Q: What does DFT (r2SCAN) give for aluminium tetraoxycarbide (Al$_4$CO$_4$) (space group Cmc2$_1$, No. 36) ((001) in-plane biaxial strain of +1%)?
A: The lowest zone-center optical phonon frequency (negative if imaginary) is 160.3 cm⁻¹, the direction-averaged optical dielectric constant is 3.151 and the orientationally averaged refractive index in the long-wavelength limit is 1.775.
Measurements on unstrained Al4CO4 (orthorhombic) find a refractive index of 2.01 (at 589 nm, greatest principal value).

Q: What does DFT (r2SCAN) give for the zirconium nickel germanide Zr$_2$NiGe (space group P2$_1$/m, No. 11)?
A: The lowest zone-center optical phonon frequency (negative if imaginary) is 93.48 cm⁻¹.

Q: What does DFT-PBEsol give for the La-Ti-Al compound LaTi$_2$Al$_4$ (space group I4/mmm, No. 139)?
A: The lowest zone-center optical phonon frequency (negative if imaginary) is 105.9 cm⁻¹.

Q: What does DFT-PBEsol give for the hafnium zirconium titanium nitride HfZrTiN$_3$ (space group P3m1, No. 156)?
A: The lowest zone-center optical phonon frequency (negative if imaginary) is 130.2 cm⁻¹, the phonon contribution to the basal-plane electrical resistivity at 300 K is 17.35 μΩ·cm, the e-ph resistivity at 300 K (I ∥ c) is 16.61 μΩ·cm, the electron-phonon coupling parameter is 0.694 and the conduction-electron mean free path at 300 K is 4.848 nm.